First-principles data

tetragonal SSe$_2$Zn$_3$ (space group I-4m2), (001) plane strained biaxially by +1.6% | r2SCAN | elastic strain energy 2.718 meV atom⁻¹ | average in-plane stress (tensile positive) 1.268 GPa
rhombohedral ClF$_2$K (space group R-3m) | LDA (remark: doubtful: it includes the strain energy of another functional's geometry) | ΔH$_f$ -1.88 eV per atom
BaBi2O4 (space group R-3m) | revM06 | calculated VBM–CBM gap 4.65 eV
CaPb2SnTe4 (space group P4/mmm), -1.2% biaxial strain in the (001) plane | rMGGAC (remark: doubtful: the run may have ended in a false, metastable or unconverged electronic or spin state) | calculated minimum direct band gap 1.097 eV
CuAgB2S4 (space group I-4) | HLE17 | calculated VBM–CBM gap 3.03 eV
Hf3SnO8 (space group P2) | HLE16 | average ε$_∞$ 4.272 | long-wavelength index of refraction (isotropic average) 2.067
hexagonal AgAl$_3$Ge$_2$Y$_3$ (space group P-62m) | PET-MAD-S 1.6 (machine-learned potential) | V/N 20.4 Å^3/atom
monoclinic Au$_5$Pt (space group C2/m), external pressure of 8 GPa | EAM (force field) (remark: without LO-TO splitting) | highest Γ-point phonon frequency 152 cm⁻¹